Calculated properties

## (10-11)-oriented CoIr surface in R-3m, #166, 6.8 Å thick film
PBEsol results
density of states within about 0.2 eV of the Fermi energy: 1.262 states/eV per atom
spin polarisation in the vicinity of the Fermi level: -24.41 %
largest atomic spin magnetic moment: 1.683 μ_B

## CaLaPd4Ga2 in P-6m2
PBEsol results
density of states within about 0.2 eV of the Fermi energy: 0.498 states/eV per atom
Hill shear modulus: 34.02 GPa
Young's modulus (Voigt–Reuss–Hill average): 89.40 GPa
elastic tensor component C11: 160.0 GPa
elastic tensor component C12: 79.60 GPa
elastic tensor component C13: 47.82 GPa

## Hf2Ni in I4/mcm
LDA results
density of states within about 0.2 eV of the Fermi energy: 1.029 states/eV per atom

## Rh5Ta4, film with its surfaces parallel to the (100) planes, ~8 Å slab cut parallel to the {110} planes of the cubic parent structure
LDA results
density of states within about 0.2 eV of the Fermi energy: 0.873 states/eV per atom

## Hf2N in P-3m1, #164
TM results
density of states within about 0.2 eV of the Fermi energy: 0.769 states/eV per atom
mean carrier speed at the Fermi energy: 3.133 10⁵ m/s

## La3ScZn4 in P4/mmm, (110) surface, 4.9 Å film
HSE03 results
density of states within about 0.2 eV of the Fermi energy: 0.891 states/eV per atom

## PdAuAg in C2, (100) surface, 9.2 Å film
HSE06 results
remark: doubtful
density of states within about 0.2 eV of the Fermi energy: 0.252 states/eV per atom

## (110)-oriented RuNbTa2 surface in Fm-3m, #225, 9.0 Å thick film
r2SCAN results
density of states within about 0.2 eV of the Fermi energy: 0.899 states/eV per atom

## (10-10)-oriented Ti5Si surface in R32, #155, 7.2 Å thick film
HSE06 results
density of states within about 0.2 eV of the Fermi energy: 0.684 states/eV per atom

## (11-20)-oriented Mo2C surface in R-3m, #166, 8.9 Å thick film
LDA results
density of states within about 0.2 eV of the Fermi energy: 0.848 states/eV per atom

## Zr3NbC2N2 in R-3m, (11-20) surface, 6.4 Å film
BEEF-vdW results
density of states within about 0.2 eV of the Fermi energy: 0.486 states/eV per atom

## (10-11)-oriented Al4Co3 surface in R-3m, #166, 3.4 Å thick film
PBEsol results
density of states within about 0.2 eV of the Fermi energy: 0.883 states/eV per atom
spin polarisation in the vicinity of the Fermi level: -38.01 %
largest atomic spin magnetic moment: 0.777 μ_B

## Pd5Pt in C2/m, #12
HSE06 results
density of states within about 0.2 eV of the Fermi energy: 1.353 states/eV per atom

## ZnHf2Si, film with its surfaces parallel to the (010) planes, approximately 9 Å thick, indexed in the ordered unit cell, with Ga on the outermost Zn sites
HSE06 results
density of states within about 0.2 eV of the Fermi energy: 0.471 states/eV per atom

## (11-20)-oriented Zr2NaAsTe2 surface in R-3m, #166, 7.9 Å thick film
r2SCAN results
density of states within about 0.2 eV of the Fermi energy: 0.427 states/eV per atom

## MoCo3 in Pmmn, (100) surface, 6.0 Å film
optPBE-vdW results
density of states within about 0.2 eV of the Fermi energy: 1.073 states/eV per atom
spin polarisation in the vicinity of the Fermi level: -41.64 %
largest atomic spin magnetic moment: 0.961 μ_B

## (100)-oriented NiTiSrAs2 surface in I-4m2, #119, 5.9 Å thick film
HSEsol results
density of states within about 0.2 eV of the Fermi energy: 0.100 states/eV per atom
largest atomic spin magnetic moment: 0.840 μ_B

## HfScP2 in R-3m, #166
HSE12s results
density of states within about 0.2 eV of the Fermi energy: 0.293 states/eV per atom
mean carrier speed at the Fermi energy: 8.018 10⁵ m/s

## (101)-oriented Zn2AgHf2 surface in P4/mbm, #127, 10.2 Å thick film
optB88-vdW results
density of states within about 0.2 eV of the Fermi energy: 0.816 states/eV per atom

## VW8 in I4/mmm, (110) surface, 19.9 Å film
r2SCAN results
remark: doubtful
density of states within about 0.2 eV of the Fermi energy: 0.535 states/eV per atom

## BaTiPt in P4/nmm, (100) surface, 11.3 Å film
r2SCAN results
density of states within about 0.2 eV of the Fermi energy: 1.412 states/eV per atom

## (101)-oriented Al4InRh5 surface in P4/mmm, #123, 8.7 Å thick film
LDA results
density of states within about 0.2 eV of the Fermi energy: 0.401 states/eV per atom

## (11-20)-oriented MoCrCN surface in P-3m1, #164, 6.9 Å thick film
r2SCAN results
remark: doubtful
density of states within about 0.2 eV of the Fermi energy: 0.403 states/eV per atom
spin polarisation in the vicinity of the Fermi level: 17.54 %

## (110)-oriented Zn3Au4Ni surface in P4/mmm, #123, 6.6 Å thick film
SOGGA results
remark: doubtful
density of states within about 0.2 eV of the Fermi energy: 0.561 states/eV per atom

## SnLaSe in P4/nmm, #129
LDA results
density of states within about 0.2 eV of the Fermi energy: 0.501 states/eV per atom

## Au3InGaSb, (100) film, about 8 Å thick (on the ordered crystal's own axes)
PBEsol results
density of states within about 0.2 eV of the Fermi energy: 0.455 states/eV per atom

## Ga in Cmcm, #63
WC results
density of states within about 0.2 eV of the Fermi energy: 0.356 states/eV per atom
mean carrier speed at the Fermi energy: 13.42 10⁵ m/s

## InPdPtY in F-43m, #216
rVV10 results
density of states within about 0.2 eV of the Fermi energy: 0.486 states/eV per atom
mean carrier speed at the Fermi energy: 6.977 10⁵ m/s

## (10-10)-oriented AlZn3Y4 surface in R-3m, #166, 5.8 Å thick film
LDA results
density of states within about 0.2 eV of the Fermi energy: 1.008 states/eV per atom

## V3WRu2 in Cmmm, (010) surface, 19.1 Å film
LDA results
density of states within about 0.2 eV of the Fermi energy: 0.829 states/eV per atom

## (100)-oriented GaAgBaGe2 surface in I-4m2, #119, 9.2 Å thick film
HSE06 results
density of states within about 0.2 eV of the Fermi energy: 0.282 states/eV per atom

## Al3Zn in P4/mmm, #123
WC results
density of states within about 0.2 eV of the Fermi energy: 0.398 states/eV per atom